With DFT-PBE, we obtain for Sn2CSi5 (space group Cmm2) a formation energy from the elements of 0.35 eV atom⁻¹.
With rSCAN, we obtain for BaPbHf2O6 (space group Pmm2) (remark: doubtful: it includes the strain energy of another functional's geometry) a formation energy from the elements of -3.20 eV atom⁻¹.
With r2SCAN+rVV10, we obtain for AlBP2 (space group P-3m1, no. 164) a formation energy from the elements of 0.11 eV atom⁻¹.
With DFT (LDA), we obtain for Mg4O8SnZr (space group P2/m, no. 10) (remark: doubtful: it includes the strain energy of another functional's geometry) a formation energy from the elements of -2.93 eV atom⁻¹.
With SevenNet-l3i5 (machine-learned potential), we obtain for CdPb5S4Se2 (space group C2/m, no. 12) a formation energy from the elements of -0.53 eV atom⁻¹.
Calculations on FeNiGe2 (space group Pmc21) with WC (remark: doubtful: it includes the strain energy of another functional's geometry) yield a formation energy from the elements of -0.24 eV atom⁻¹.
Calculations on AsO4Sb (space group Pnna, no. 52) with DFT (r2SCAN) yield a formation energy from the elements of -1.35 eV atom⁻¹.
With DFT-PBE, we obtain for GaInO3 (space group R3, no. 146) (remark: doubtful: it includes the strain energy of another functional's geometry) a formation energy from the elements of -1.60 eV atom⁻¹.
Calculations on Br6CrRb3 (space group I4/mmm, no. 139) with DFT-PBEsol yield a formation energy from the elements of -1.41 eV atom⁻¹.
With WC, we obtain for ordered LiTa0.5Nb0.5O3 (space group Fm-3m, no. 225) (remark: doubtful: it includes the strain energy of another functional's geometry) a formation energy from the elements of -2.55 eV atom⁻¹.
With DFT (LDA), we obtain for ordered Hf0.5Zr0.5GeO4 (space group I-4m2, no. 119) a formation energy from the elements of -2.94 eV atom⁻¹.
With vdW-DF-C09, we obtain for Bi3V3N8 (space group Pm) (remark: doubtful: it includes the strain energy of another functional's geometry) a formation energy from the elements of -0.30 eV atom⁻¹.